compound, case, functional, result
gaseous FNO2⁻, "doublet, much stretched, anion of: nitryl fluoride", ωB97X-D3(BJ), d_min(N–O) 1.207 Å; nitrogen–fluorine distance 1.971 Å
gaseous ClNO2⁺, "doublet, in loosely held pieces, cation of: nitryl chloride", ωB97X-D3(BJ), d_min(N–O) 1.111 Å; nitrogen–chlorine distance 3.091 Å